r²SCAN gives an Au_Ge center in Cu2Sb-type manganese aluminum germanide (space group No. 129) (1/8 substitution) a density of states within about 0.4 eV of the Fermi level of 0.408 states/eV per atom, a spin polarisation near the Fermi level of 3.60 %, a net spin moment of the cell of 19.32 μB and a largest spin moment on one atom of 2.791 μB. BEEF-vdW predicts that C4MoTiZr2 (space group No. 160) has a density of states within about 0.4 eV of the Fermi level of 0.298 states/eV per atom. LDA predicts that CaGe2MgRh2 (space group No. 12) has a density of states within about 0.4 eV of the Fermi level of 0.470 states/eV per atom. r²SCAN predicts that a P_N center (site 2 of 6) in CHf6N6Zr (space group No. 8) (1/18 substitution) has a density of states within about 0.4 eV of the Fermi level of 0.273 states/eV per atom.